| Compound | System | Theory | Remark | Bader charge on the attacked Ta atom [e] | net Bader charge on the departing N [e] |
|---|---|---|---|---|---|
| Ta₃N₅ in the amorphous state | reaction Ta-N + H2 → Ta-H + H-N of one molecule with one Ta-N bond, at one 2.2 Å bond picked for a low transition state and for a low product, with the attacked Ta bonded to 6 N, and the leaving N to 3 Ta at angles of 94° and 172° to the bond, before the molecule comes | r²SCAN+rVV10 | a learned potential made the glass | 2.58 | -1.48 |